Relaxed structures from a DFT study of the reaction O-H* + Sn(tBu)(NMe2)3 → O-Sn(tBu)(NMe2)2* + HNMe2 (first ligand exchange) on hydroxylated rutile SnO2(110), with 4.7 terminal OH and 4.7 bridging OH per nm²

They can include metastable forms and reference structures, such as a clean host or a free molecule. Learned potentials proposed many of the starting structures, and made any amorphous part.

A slab (C8H44N2O108Sn49), relaxed in r2SCAN+rVV10 with the first 90 atoms held:
211
Lattice="11.7086 0 0 4.0184 10.9974 0 0 0 35" pbc="T T F"
H 0.828 0.143 6.003
H 3.453 1.976 6.006
H 6.062 3.806 6
H 8.692 5.643 6.003
H 11.317 7.475 6.007
H 13.927 9.304 6.001
O 2.922 1.295 6.444
O 5.537 3.125 6.444
O 8.164 4.962 6.444
O 10.786 6.794 6.445
O 13.402 8.622 6.445
O 4.319 10.459 6.444
H 6.565 1.755 6.693
H 9.187 3.588 6.692
H 11.807 5.422 6.694
H 2.718 7.256 6.695
H 5.341 9.089 6.694
H 7.963 10.921 6.693
O 7.095 1.01 7.107
O 9.716 2.843 7.107
O 12.337 4.676 7.109
O 3.249 6.51 7.108
O 5.871 8.343 7.108
O 8.492 10.176 7.108
O 9.669 0.12 8.24
O 12.29 1.953 8.241
O 3.202 3.786 8.242
O 5.824 5.619 8.24
O 8.445 7.452 8.241
O 11.066 9.284 8.242
Sn 2.659 1.777 8.392
Sn 5.279 3.61 8.392
Sn 7.901 5.443 8.391
Sn 10.522 7.275 8.392
Sn 13.143 9.109 8.392
Sn 4.056 10.942 8.392
Sn 8.5 1.793 8.464
Sn 11.122 3.626 8.466
Sn 2.034 5.459 8.466
Sn 4.655 7.292 8.465
Sn 7.277 9.125 8.466
Sn 9.898 10.958 8.466
O 4.719 1.633 8.638
O 7.339 3.466 8.635
O 9.961 5.299 8.638
O 12.582 7.132 8.639
O 3.494 8.965 8.635
O 6.116 10.798 8.637
O 7.262 0.776 9.745
O 9.883 2.609 9.745
O 12.504 4.442 9.746
O 3.417 6.274 9.745
O 6.038 8.107 9.745
O 8.659 9.94 9.746
O 11.658 0.071 10.449
O 2.571 1.904 10.45
O 5.192 3.738 10.449
O 7.813 5.571 10.449
O 10.434 7.403 10.45
O 13.055 9.236 10.45
Sn 1.314 0.911 11.747
O 5.114 1.058 11.712
Sn 3.936 2.744 11.747
O 7.735 2.891 11.712
Sn 6.556 4.577 11.747
O 10.356 4.724 11.713
Sn 9.178 6.41 11.747
O 12.977 6.557 11.713
Sn 11.799 8.243 11.747
O 3.89 8.39 11.713
Sn 14.42 10.076 11.748
O 6.511 10.223 11.714
Sn 7.173 0.905 11.802
Sn 9.794 2.737 11.802
Sn 12.415 4.57 11.802
Sn 3.328 6.403 11.802
Sn 5.949 8.236 11.802
Sn 8.57 10.069 11.802
O 9.226 0.759 11.857
O 11.847 2.592 11.857
O 2.76 4.425 11.857
O 5.381 6.258 11.858
O 8.002 8.091 11.858
O 10.623 9.924 11.857
O 2.657 1.782 13.054
O 5.278 3.615 13.054
O 7.899 5.448 13.054
O 10.52 7.281 13.055
O 13.141 9.114 13.055
O 4.054 10.947 13.054
O 5.899 8.31 13.849
O 7.12 0.975 13.852
O 9.743 2.81 13.851
O 12.365 4.643 13.852
O 3.275 6.476 13.851
O 8.522 10.142 13.853
O 9.641 0.165 15.049
O 3.175 3.833 15.048
O 5.795 5.663 15.046
O 8.418 7.496 15.05
Sn 11.694 0.02 15.099
Sn 2.607 1.854 15.098
O 12.262 1.999 15.051
Sn 5.228 3.685 15.098
Sn 7.848 5.518 15.095
Sn 4.62 7.344 15.15
Sn 10.471 7.352 15.097
Sn 13.093 9.185 15.099
O 11.04 9.33 15.053
Sn 5.844 0.013 15.164
O 4.665 1.699 15.198
Sn 8.464 1.845 15.155
O 7.286 3.531 15.196
Sn 11.086 3.68 15.157
O 9.908 5.365 15.199
Sn 13.708 5.513 15.158
O 12.53 7.199 15.199
O 3.443 9.031 15.198
Sn 7.243 9.18 15.155
O 6.063 10.865 15.198
O 7.213 0.85 16.461
O 9.831 2.682 16.457
O 12.452 4.521 16.461
O 3.365 6.357 16.462
O 5.985 8.18 16.45
O 8.608 10.007 16.464
O 11.598 0.15 17.16
O 2.515 1.992 17.157
O 5.135 3.819 17.158
O 7.757 5.643 17.153
O 10.387 7.479 17.157
O 13.01 9.31 17.162
O 5.057 1.119 18.257
O 7.683 2.954 18.275
O 10.306 4.786 18.271
O 12.932 6.623 18.291
O 3.843 8.461 18.299
O 6.451 10.286 18.253
Sn 1.281 0.966 18.427
Sn 3.903 2.793 18.438
Sn 6.52 4.627 18.431
Sn 9.146 6.455 18.419
Sn 11.767 8.296 18.435
Sn 14.382 10.134 18.442
Sn 7.112 0.979 18.518
Sn 9.743 2.808 18.509
Sn 12.367 4.644 18.516
Sn 3.283 6.477 18.518
Sn 5.901 8.317 18.496
Sn 8.514 10.134 18.526
O 9.191 0.804 18.686
O 11.82 2.637 18.672
O 2.735 4.47 18.682
O 5.362 6.31 18.682
O 7.968 8.117 18.681
O 10.6 9.965 18.677
O 2.694 1.727 19.789
O 5.306 3.584 19.798
O 7.938 5.398 19.787
O 10.548 7.245 19.795
O 13.169 9.08 19.808
O 4.076 10.934 19.801
H 3.217 0.97 20.193
H 5.843 2.831 20.201
H 8.469 4.645 20.193
H 11.081 6.495 20.203
H 13.702 8.336 20.216
H 4.612 10.205 20.221
O 8.235 10.558 20.449
O 6.816 1.477 20.465
O 9.481 3.295 20.465
O 12.086 5.121 20.468
O 3.048 6.967 20.476
O 5.647 8.803 20.475
H 6.228 0.83 20.887
H 8.944 2.617 20.898
H 11.535 4.443 20.887
H 2.534 6.282 20.926
H 5.052 8.143 20.864
H 6.445 6.495 21.45
H 10.655 9.57 21.575
H 9.019 6.662 21.712
Sn 7.669 9.63 22.128
H 1.849 1.877 22.342
C 6.371 6.73 22.511
H 0.204 -0.001 22.553
C 10.7 9.957 22.596
H 11.408 10.798 22.6
H 3.543 1.557 22.743
H 5.397 7.179 22.715
C 8.854 6.878 22.765
N 6.307 10.884 22.931
C 2.513 1.312 23.013
C 7.526 7.589 22.999
H 6.401 5.777 23.056
H 9.701 7.457 23.136
H 4.807 9.426 23.118
N 9.393 10.363 23.055
H 11.145 9.173 23.235
C 4.946 10.505 23.221
H 8.843 5.922 23.305
H 2.339 1.68 24.036
H 4.67 10.776 24.253
C 9.407 10.864 24.403
H 6.003 0.777 24.48
C 7.359 7.892 24.488
H 4.378 0.109 24.736
H 6.424 8.413 24.707
H 8.184 8.487 24.883
H 7.348 6.942 25.037
H 9.837 10.138 25.117

A slab (C8H44N2O108Sn49), relaxed in r2SCAN+rVV10 with the first 90 atoms held:
211
Lattice="11.7086 0 0 4.0184 10.9974 0 0 0 35" pbc="T T F"
H 0.828 0.143 6.003
H 3.453 1.976 6.006
H 6.062 3.806 6
H 8.692 5.643 6.003
H 11.317 7.475 6.007
H 13.927 9.304 6.001
O 2.922 1.295 6.444
O 5.537 3.125 6.444
O 8.164 4.962 6.444
O 10.786 6.794 6.445
O 13.402 8.622 6.445
O 4.319 10.459 6.444
H 6.565 1.755 6.693
H 9.187 3.588 6.692
H 11.807 5.422 6.694
H 2.718 7.256 6.695
H 5.341 9.089 6.694
H 7.963 10.921 6.693
O 7.095 1.01 7.107
O 9.716 2.843 7.107
O 12.337 4.676 7.109
O 3.249 6.51 7.108
O 5.871 8.343 7.108
O 8.492 10.176 7.108
O 9.669 0.12 8.24
O 12.29 1.953 8.241
O 3.202 3.786 8.242
O 5.824 5.619 8.24
O 8.445 7.452 8.241
O 11.066 9.284 8.242
Sn 2.659 1.777 8.392
Sn 5.279 3.61 8.392
Sn 7.901 5.443 8.391
Sn 10.522 7.275 8.392
Sn 13.143 9.109 8.392
Sn 4.056 10.942 8.392
Sn 8.5 1.793 8.464
Sn 11.122 3.626 8.466
Sn 2.034 5.459 8.466
Sn 4.655 7.292 8.465
Sn 7.277 9.125 8.466
Sn 9.898 10.958 8.466
O 4.719 1.633 8.638
O 7.339 3.466 8.635
O 9.961 5.299 8.638
O 12.582 7.132 8.639
O 3.494 8.965 8.635
O 6.116 10.798 8.637
O 7.262 0.776 9.745
O 9.883 2.609 9.745
O 12.504 4.442 9.746
O 3.417 6.274 9.745
O 6.038 8.107 9.745
O 8.659 9.94 9.746
O 11.658 0.071 10.449
O 2.571 1.904 10.45
O 5.192 3.738 10.449
O 7.813 5.571 10.449
O 10.434 7.403 10.45
O 13.055 9.236 10.45
Sn 1.314 0.911 11.747
O 5.114 1.058 11.712
Sn 3.936 2.744 11.747
O 7.735 2.891 11.712
Sn 6.556 4.577 11.747
O 10.356 4.724 11.713
Sn 9.178 6.41 11.747
O 12.977 6.557 11.713
Sn 11.799 8.243 11.747
O 3.89 8.39 11.713
Sn 14.42 10.076 11.748
O 6.511 10.223 11.714
Sn 7.173 0.905 11.802
Sn 9.794 2.737 11.802
Sn 12.415 4.57 11.802
Sn 3.328 6.403 11.802
Sn 5.949 8.236 11.802
Sn 8.57 10.069 11.802
O 9.226 0.759 11.857
O 11.847 2.592 11.857
O 2.76 4.425 11.857
O 5.381 6.258 11.858
O 8.002 8.091 11.858
O 10.623 9.924 11.857
O 2.657 1.782 13.054
O 5.278 3.615 13.054
O 7.899 5.448 13.054
O 10.52 7.281 13.055
O 13.141 9.114 13.055
O 4.054 10.947 13.054
O 7.118 0.976 13.849
O 9.74 2.812 13.846
O 12.364 4.646 13.846
O 3.28 6.478 13.849
O 5.9 8.31 13.854
O 8.518 10.139 13.853
O 9.642 0.166 15.039
O 12.26 1.999 15.036
O 3.174 3.832 15.041
O 5.797 5.665 15.043
O 8.416 7.495 15.045
O 11.039 9.33 15.045
Sn 11.695 0.02 15.1
Sn 2.605 1.854 15.098
Sn 5.227 3.687 15.098
Sn 11.085 3.678 15.148
Sn 7.848 5.519 15.098
Sn 10.469 7.353 15.096
Sn 13.092 9.186 15.098
Sn 5.84 0.012 15.163
O 4.664 1.7 15.191
Sn 8.464 1.845 15.151
O 7.287 3.533 15.193
O 9.907 5.365 15.195
Sn 13.71 5.515 15.152
O 12.529 7.199 15.192
Sn 4.624 7.348 15.162
O 3.442 9.032 15.193
Sn 7.241 9.178 15.169
O 6.063 10.864 15.193
O 12.451 4.513 16.444
O 7.217 0.849 16.451
O 9.831 2.684 16.451
O 3.367 6.348 16.454
O 5.988 8.178 16.47
O 8.612 10.005 16.465
O 11.603 0.152 17.154
O 2.506 1.989 17.15
O 5.138 3.824 17.152
O 7.756 5.652 17.159
O 10.376 7.484 17.152
O 13.003 9.32 17.153
O 5.062 1.129 18.215
O 12.916 6.619 18.239
O 7.686 2.96 18.27
O 10.306 4.787 18.273
O 3.833 8.451 18.261
O 6.469 10.291 18.252
Sn 1.283 0.96 18.437
Sn 3.9 2.795 18.423
Sn 6.518 4.63 18.435
Sn 9.145 6.463 18.424
Sn 11.765 8.298 18.424
Sn 14.385 10.129 18.435
Sn 7.115 0.981 18.505
Sn 9.744 2.808 18.507
Sn 12.368 4.641 18.493
Sn 3.272 6.483 18.511
Sn 5.892 8.313 18.541
Sn 8.514 10.154 18.536
O 9.192 0.805 18.676
O 11.82 2.637 18.672
O 2.732 4.47 18.652
O 5.349 6.3 18.687
O 7.976 8.136 18.707
O 10.595 9.965 18.664
O 2.694 1.748 19.785
O 5.309 3.567 19.786
O 7.937 5.409 19.797
O 10.563 7.231 19.784
O 13.168 9.072 19.793
O 4.082 10.901 19.782
H 3.253 1.003 20.191
H 5.846 2.81 20.184
H 8.47 4.654 20.195
H 11.098 6.481 20.184
H 13.692 8.31 20.194
H 4.626 10.123 20.162
O 5.533 8.83 20.429
O 6.805 1.443 20.452
O 9.482 3.29 20.463
O 12.127 5.134 20.452
O 2.895 6.894 20.462
O 8.338 10.774 20.454
H 6.155 0.804 20.793
H 13.957 6.236 20.768
H 8.952 2.607 20.897
H 11.609 4.45 20.9
H 8.023 10.14 21.161
H 8.246 7.548 21.276
H 4.865 5.668 21.471
H 0.778 1.075 21.936
H 9.596 8.49 21.901
H 6.539 5.597 22.037
C 8.623 8.059 22.163
H 14.541 10.734 22.319
C 5.494 5.599 22.358
Sn 5.693 8.625 22.391
H 2.356 0.532 22.518
N 7.699 9.112 22.575
C 1.297 0.596 22.778
H 5.292 4.631 22.836
H 3.057 6.805 22.928
H 8.796 7.307 22.949
N 4.768 10.284 23.088
C 15.031 10.33 23.219
C 5.194 6.717 23.346
H 14.619 9.338 23.406
H 1.205 1.264 23.646
H 9.103 10.257 23.636
C 3.732 6.681 23.775
C 8.151 9.737 23.81
H 14.747 10.975 24.063
H 3.526 5.702 24.229
H 7.425 10.469 24.166
H 7.16 6.629 24.303
H 3.506 7.442 24.526
C 6.102 6.627 24.571
H 8.321 9.006 24.615
H 5.899 5.684 25.094
H 5.925 7.44 25.28

A slab (C8H44N2O108Sn49), relaxed in r2SCAN+rVV10 with the first 90 atoms held:
211
Lattice="11.7086 0 0 4.0184 10.9974 0 0 0 35" pbc="T T F"
H 0.828 0.143 6.003
H 3.453 1.976 6.006
H 6.062 3.806 6
H 8.692 5.643 6.003
H 11.317 7.475 6.007
H 13.927 9.304 6.001
O 2.922 1.295 6.444
O 5.537 3.125 6.444
O 8.164 4.962 6.444
O 10.786 6.794 6.445
O 13.402 8.622 6.445
O 4.319 10.459 6.444
H 6.565 1.755 6.693
H 9.187 3.588 6.692
H 11.807 5.422 6.694
H 2.718 7.256 6.695
H 5.341 9.089 6.694
H 7.963 10.921 6.693
O 7.095 1.01 7.107
O 9.716 2.843 7.107
O 12.337 4.676 7.109
O 3.249 6.51 7.108
O 5.871 8.343 7.108
O 8.492 10.176 7.108
O 9.669 0.12 8.24
O 12.29 1.953 8.241
O 3.202 3.786 8.242
O 5.824 5.619 8.24
O 8.445 7.452 8.241
O 11.066 9.284 8.242
Sn 2.659 1.777 8.392
Sn 5.279 3.61 8.392
Sn 7.901 5.443 8.391
Sn 10.522 7.275 8.392
Sn 13.143 9.109 8.392
Sn 4.056 10.942 8.392
Sn 8.5 1.793 8.464
Sn 11.122 3.626 8.466
Sn 2.034 5.459 8.466
Sn 4.655 7.292 8.465
Sn 7.277 9.125 8.466
Sn 9.898 10.958 8.466
O 4.719 1.633 8.638
O 7.339 3.466 8.635
O 9.961 5.299 8.638
O 12.582 7.132 8.639
O 3.494 8.965 8.635
O 6.116 10.798 8.637
O 7.262 0.776 9.745
O 9.883 2.609 9.745
O 12.504 4.442 9.746
O 3.417 6.274 9.745
O 6.038 8.107 9.745
O 8.659 9.94 9.746
O 11.658 0.071 10.449
O 2.571 1.904 10.45
O 5.192 3.738 10.449
O 7.813 5.571 10.449
O 10.434 7.403 10.45
O 13.055 9.236 10.45
Sn 1.314 0.911 11.747
O 5.114 1.058 11.712
Sn 3.936 2.744 11.747
O 7.735 2.891 11.712
Sn 6.556 4.577 11.747
O 10.356 4.724 11.713
Sn 9.178 6.41 11.747
O 12.977 6.557 11.713
Sn 11.799 8.243 11.747
O 3.89 8.39 11.713
Sn 14.42 10.076 11.748
O 6.511 10.223 11.714
Sn 7.173 0.905 11.802
Sn 9.794 2.737 11.802
Sn 12.415 4.57 11.802
Sn 3.328 6.403 11.802
Sn 5.949 8.236 11.802
Sn 8.57 10.069 11.802
O 9.226 0.759 11.857
O 11.847 2.592 11.857
O 2.76 4.425 11.857
O 5.381 6.258 11.858
O 8.002 8.091 11.858
O 10.623 9.924 11.857
O 2.657 1.782 13.054
O 5.278 3.615 13.054
O 7.899 5.448 13.054
O 10.52 7.281 13.055
O 13.141 9.114 13.055
O 4.054 10.947 13.054
O 7.118 0.976 13.847
O 9.741 2.812 13.846
O 12.364 4.646 13.846
O 3.28 6.479 13.85
O 5.899 8.309 13.854
O 8.517 10.139 13.852
O 9.642 0.166 15.038
O 12.26 1.998 15.036
O 3.174 3.832 15.042
O 5.797 5.665 15.043
O 8.415 7.495 15.043
O 11.038 9.33 15.044
Sn 11.694 0.02 15.1
Sn 8.465 1.846 15.149
Sn 2.605 1.854 15.098
Sn 5.227 3.687 15.099
Sn 11.085 3.679 15.149
Sn 7.848 5.519 15.1
Sn 10.468 7.353 15.097
Sn 13.092 9.186 15.096
Sn 5.84 0.012 15.161
O 4.664 1.7 15.189
O 7.287 3.533 15.193
O 9.907 5.365 15.194
Sn 13.709 5.515 15.153
O 12.527 7.199 15.19
Sn 4.624 7.348 15.166
O 3.442 9.032 15.193
Sn 7.238 9.176 15.167
O 6.062 10.865 15.194
O 7.218 0.848 16.447
O 12.452 4.511 16.444
O 9.831 2.683 16.45
O 3.365 6.35 16.456
O 5.989 8.18 16.475
O 8.61 10.003 16.461
O 13.007 9.315 17.15
O 11.602 0.151 17.155
O 2.505 1.986 17.152
O 5.135 3.828 17.152
O 7.754 5.654 17.161
O 10.37 7.485 17.151
O 5.062 1.132 18.2
O 12.913 6.617 18.233
O 7.685 2.962 18.269
O 10.303 4.787 18.269
O 3.839 8.453 18.27
O 6.466 10.287 18.263
Sn 1.282 0.959 18.437
Sn 3.899 2.793 18.424
Sn 6.516 4.631 18.437
Sn 9.142 6.464 18.43
Sn 11.765 8.296 18.42
Sn 14.382 10.128 18.434
Sn 7.114 0.982 18.5
Sn 9.742 2.81 18.506
Sn 12.365 4.64 18.495
Sn 3.268 6.483 18.514
Sn 8.519 10.154 18.525
Sn 5.894 8.313 18.552
O 10.6 9.965 18.648
O 9.192 0.805 18.673
O 11.818 2.635 18.672
O 2.73 4.468 18.656
O 5.347 6.303 18.688
O 7.974 8.137 18.721
O 2.692 1.739 19.79
O 5.306 3.563 19.783
O 7.934 5.412 19.799
O 10.564 7.232 19.782
O 13.166 9.068 19.787
O 4.085 10.895 19.785
H 3.251 0.997 20.194
H 5.844 2.806 20.182
H 8.465 4.659 20.2
H 11.097 6.482 20.184
H 13.69 8.301 20.188
H 4.624 10.11 20.158
O 6.798 1.438 20.448
O 8.363 10.767 20.436
O 9.481 3.289 20.463
O 12.111 5.127 20.452
O 2.89 6.92 20.455
O 5.519 8.819 20.456
H 6.136 0.802 20.774
H 2.283 6.249 20.806
H 8.949 2.608 20.897
H 11.583 4.444 20.889
H 8.129 10.081 21.138
H 4.929 5.877 21.291
H 8.463 7.301 21.661
H 6.352 5.02 21.919
H 9.799 8.398 22.017
H 14.624 9.737 21.952
H 0.603 0.625 22.064
C 5.438 5.566 22.2
C 8.837 8.026 22.387
Sn 5.894 8.61 22.38
N 7.898 9.135 22.533
H 4.779 4.856 22.722
N 5.722 6.706 23.041
C 14.81 9.51 23.003
C 0.72 0.402 23.126
H 14.626 8.444 23.16
H 9.017 7.502 23.336
H 9.321 10.455 23.333
H 1.704 0.75 23.446
C 4.505 9.925 23.439
C 8.332 10.049 23.581
H 14.073 10.07 23.593
H 11.683 1 23.666
H 7.645 10.891 23.67
H 7.401 5.805 23.992
C 6.474 6.354 24.226
H 8.416 9.563 24.565
H 6.753 7.242 24.801
H 5.875 5.712 24.887
C 4.693 9.651 24.93
H 4.524 8.6 25.174
H 5.689 9.933 25.281
H 3.965 10.243 25.5

A slab (C8H44N2O108Sn49), relaxed in r2SCAN+rVV10 with the first 90 atoms held:
211
Lattice="11.7086 0 0 4.0184 10.9974 0 0 0 35" pbc="T T F"
H 0.828 0.143 6.003
H 3.453 1.976 6.006
H 6.062 3.806 6
H 8.692 5.643 6.003
H 11.317 7.475 6.007
H 13.927 9.304 6.001
O 2.922 1.295 6.444
O 5.537 3.125 6.444
O 8.164 4.962 6.444
O 10.786 6.794 6.445
O 13.402 8.622 6.445
O 4.319 10.459 6.444
H 6.565 1.755 6.693
H 9.187 3.588 6.692
H 11.807 5.422 6.694
H 2.718 7.256 6.695
H 5.341 9.089 6.694
H 7.963 10.921 6.693
O 7.095 1.01 7.107
O 9.716 2.843 7.107
O 12.337 4.676 7.109
O 3.249 6.51 7.108
O 5.871 8.343 7.108
O 8.492 10.176 7.108
O 9.669 0.12 8.24
O 12.29 1.953 8.241
O 3.202 3.786 8.242
O 5.824 5.618 8.24
O 8.445 7.452 8.241
O 11.066 9.284 8.242
Sn 2.659 1.777 8.392
Sn 5.279 3.61 8.392
Sn 7.901 5.443 8.391
Sn 10.522 7.275 8.392
Sn 13.143 9.109 8.392
Sn 4.056 10.942 8.392
Sn 8.5 1.793 8.464
Sn 11.122 3.626 8.466
Sn 2.034 5.459 8.466
Sn 4.655 7.292 8.465
Sn 7.277 9.125 8.466
Sn 9.898 10.958 8.466
O 4.719 1.633 8.638
O 7.339 3.466 8.635
O 9.961 5.299 8.638
O 12.582 7.132 8.638
O 3.494 8.965 8.635
O 6.116 10.798 8.637
O 7.262 0.776 9.745
O 9.883 2.609 9.745
O 12.504 4.442 9.746
O 3.417 6.274 9.746
O 6.038 8.107 9.745
O 8.659 9.94 9.746
O 11.658 0.071 10.449
O 2.571 1.904 10.45
O 5.192 3.738 10.449
O 7.813 5.57 10.449
O 10.434 7.403 10.45
O 13.056 9.236 10.45
Sn 1.314 0.911 11.747
O 5.114 1.058 11.712
Sn 3.936 2.744 11.747
O 7.735 2.891 11.712
Sn 6.556 4.577 11.747
O 10.356 4.724 11.713
Sn 9.178 6.41 11.747
O 12.977 6.557 11.713
Sn 11.799 8.243 11.747
O 3.89 8.39 11.713
Sn 14.42 10.076 11.748
O 6.511 10.223 11.714
Sn 7.173 0.904 11.802
Sn 9.794 2.737 11.802
Sn 12.415 4.57 11.802
Sn 3.328 6.403 11.802
Sn 5.949 8.236 11.802
Sn 8.57 10.069 11.802
O 9.226 0.759 11.857
O 11.847 2.592 11.857
O 2.76 4.425 11.858
O 5.381 6.258 11.858
O 8.002 8.091 11.858
O 10.623 9.924 11.857
O 2.657 1.782 13.054
O 5.278 3.615 13.054
O 7.899 5.448 13.054
O 10.52 7.28 13.054
O 13.141 9.114 13.054
O 4.054 10.947 13.054
O 7.118 0.975 13.849
O 9.74 2.811 13.846
O 12.364 4.646 13.846
O 3.28 6.479 13.849
O 5.901 8.309 13.854
O 8.518 10.139 13.852
O 9.642 0.166 15.039
O 12.26 1.999 15.036
O 3.175 3.832 15.041
O 5.797 5.665 15.043
O 8.416 7.495 15.045
O 11.039 9.33 15.044
Sn 11.695 0.02 15.099
Sn 2.605 1.854 15.098
Sn 5.228 3.687 15.098
Sn 11.085 3.678 15.148
Sn 7.848 5.519 15.098
Sn 10.469 7.353 15.096
Sn 13.092 9.186 15.097
Sn 5.84 0.012 15.162
O 4.665 1.7 15.19
Sn 8.464 1.845 15.151
O 7.287 3.533 15.193
O 9.907 5.365 15.195
Sn 13.71 5.515 15.151
O 12.529 7.199 15.191
Sn 4.624 7.348 15.162
O 3.442 9.031 15.192
Sn 7.241 9.178 15.169
O 6.063 10.864 15.192
O 12.451 4.512 16.443
O 7.218 0.848 16.451
O 9.831 2.684 16.451
O 3.367 6.348 16.454
O 5.988 8.178 16.471
O 8.612 10.005 16.465
O 2.506 1.988 17.15
O 11.603 0.153 17.153
O 5.138 3.824 17.151
O 7.756 5.652 17.159
O 10.375 7.484 17.151
O 13.004 9.319 17.153
O 5.063 1.129 18.214
O 12.916 6.619 18.238
O 7.686 2.96 18.27
O 10.306 4.787 18.272
O 3.833 8.451 18.261
O 6.469 10.291 18.252
Sn 1.283 0.96 18.437
Sn 3.9 2.795 18.423
Sn 6.518 4.63 18.435
Sn 9.145 6.463 18.425
Sn 11.765 8.297 18.423
Sn 14.385 10.129 18.436
Sn 7.115 0.981 18.504
Sn 9.744 2.808 18.506
Sn 12.368 4.64 18.492
Sn 3.272 6.482 18.511
Sn 5.892 8.314 18.541
Sn 8.514 10.154 18.535
O 9.192 0.805 18.674
O 11.82 2.637 18.671
O 2.732 4.469 18.65
O 5.349 6.301 18.687
O 7.977 8.136 18.708
O 10.595 9.965 18.662
O 2.694 1.748 19.785
O 5.309 3.568 19.786
O 7.937 5.409 19.797
O 10.563 7.23 19.784
O 13.168 9.071 19.792
O 4.083 10.901 19.781
H 3.253 1.003 20.19
H 5.845 2.811 20.184
H 8.471 4.654 20.195
H 11.098 6.48 20.183
H 13.691 8.309 20.193
H 4.627 10.122 20.162
O 5.534 8.831 20.431
O 6.806 1.442 20.452
O 9.481 3.289 20.463
O 12.126 5.131 20.451
O 2.891 6.891 20.462
O 8.34 10.775 20.452
H 6.154 0.805 20.791
H 13.951 6.233 20.764
H 8.947 2.608 20.895
H 11.61 4.446 20.899
H 8.025 10.141 21.16
H 8.255 7.556 21.277
H 4.866 5.685 21.471
H 0.782 1.092 21.931
H 9.603 8.493 21.913
H 6.54 5.615 22.037
C 8.627 8.063 22.167
H 14.548 10.754 22.322
C 5.495 5.615 22.358
Sn 5.697 8.637 22.394
H 2.362 0.55 22.509
N 7.705 9.118 22.575
C 1.304 0.614 22.771
H 5.295 4.646 22.834
H 3.058 6.821 22.925
H 8.794 7.31 22.953
N 4.776 10.302 23.083
C 15.039 10.348 23.22
C 5.193 6.732 23.348
H 14.628 9.355 23.406
H 1.215 1.282 23.639
H 9.109 10.273 23.626
C 3.73 6.695 23.774
C 8.16 9.751 23.806
H 14.757 10.99 24.066
H 3.521 5.716 24.225
H 7.432 10.481 24.161
H 7.157 6.643 24.31
H 3.503 7.455 24.525
C 6.098 6.638 24.575
H 8.334 9.023 24.613
H 5.895 5.693 25.094
H 5.918 7.448 25.287
